InGaZnO$_{4}$ (amorphous, quench rate = 3 K/ps), O atom (bonded to 2 In, 1 Ga and 1 Zn; 3.16 Å from the defect) at interstitial H (charge -1; as H on metal; nearest metals In at 1.9 Å, Zn at 1.9 Å, Zn at 2.5 Å, In at 3.2 Å and In at 3.3 Å) | DFT-r2SCAN (remark: such values missed their lab check; a learned potential made the glass; usually not the lowest form at this charge; includes a lasting rearrangement of the glass) | ¹⁷O C_Q: 1.90 MHz | EFG tensor asymmetry: 0.40